Cr<sub>2</sub>RbF<sub>6</sub> (space group #22) by r2SCAN+U => average volume per atom 18 Å3/atom
VFe<sub>2</sub>O<sub>5</sub> (space group #36) by r2SCAN+U => maximum atomic magnetic moment μ<sub>max</sub> 3.91 μB, magnetization 0.00 T, energy gain of the FM state over the most stable alternative spin configuration -97 meV per magnetic atom
As<sub>2</sub>TeSe<sub>2</sub> (space group #8) by r2SCAN+rVV10 => average volume per atom 28 Å3/atom
PtMgLiAs (space group #216) by r2SCAN meta-GGA => crystallographic density D<sub>x</sub> 8.20 g/cm3, energy above the convex hull of competing phases 194 meV per atom, cohesion energy 3.59 eV atom⁻¹, N(E<sub>F</sub>) 0.126 per eV per atom
ordered Cs0.25Rb0.5Li0.25Cl (space group P4/mmm) by r2SCAN+rVV10 => magnetic moment per atom 0.0 μB/atom
RbVN2 (space group I-42d) by DFT (PBE) => crystallographic density D<sub>x</sub> 3.89 g/cm3, energy above the convex hull of competing phases -129 meV per atom, cohesion energy 4.93 eV atom⁻¹
CaNiF5 (space group C2/m) by r2SCAN+U => magnetic moment per atom 0.1 μB/atom
MgSiN2 (space group P41212) by HSE06 hybrid DFT => calculated band gap E<sub>g</sub> 4.9 eV; vs measured: MgSiN2 (Pna21): band gap = 5.6 eV (X-ray emission and absorption)
CoSc<sub>2</sub> (space group #140), no spin by r2SCAN meta-GGA => crystallographic density D<sub>x</sub> 4.46 g/cm3, N(E<sub>F</sub>) 1.11 per eV per atom
Li2CuVS4 (space group I-4) by a fit to the RPA's screening (on r2SCAN's bands) => screening wave vector 1.19 Å⁻¹
Mn(OH)4 (space group Pc) by r2SCAN+rVV10 => crystallographic density D<sub>x</sub> 3.25 g/cm3, energy above the convex hull of competing phases 74 meV per atom, cohesion energy 4.02 eV atom⁻¹
MgGeF<sub>6</sub> (space group #148) by r2SCAN+rVV10 => magnetic moment per atom 0.0 μB/atom